Si(100)-2×1 with both atoms of every dimer capped by a single H, reaction Si-H* + Si(OEt)4 → Si-Si(OEt)3* + EtOH (ligand exchange on a hydrogen-ended surface), 1.18 nm² cell by ωB97M-V//r²SCAN+rVV10 (remark: not checked against measurements) => adsorption energy before reaction (negative if bound) -0.69 eV, reaction energy (from the separated reactants to the separated products) 0.65 eV, reaction energy (from the separated reactants to the separated products, at the best site found) 0.58 eV, reaction energy (from the separated reactants to the adsorbed products, before desorption) 0.23 eV, desorption energy of the gaseous product 0.42 eV
hydroxylated (101) surface of α-cristobalite SiO₂, 4.9 OH nm⁻², all single silanols, reaction O-HfCl3* + N2H4 → O-HfCl2(NHNH2)* + HCl (co-reactant's ligand exchange; following O-H* + HfCl4 → O-HfCl3* + HCl; the grafted Hf is bonded to one O and one OH of the surface), 1.63 nm² cell by rev-vdW-DF2//r²SCAN+rVV10 (remark: not checked against measurements) => adsorption energy before reaction (negative if bound) -1.34 eV, reaction energy (from the separated reactants to the separated products) 0.42 eV, reaction energy (from the separated reactants to the separated products, at the best site found) 0.31 eV, reaction energy (from the separated reactants to the adsorbed products, before desorption) 0.11 eV, desorption energy of the gaseous product 0.32 eV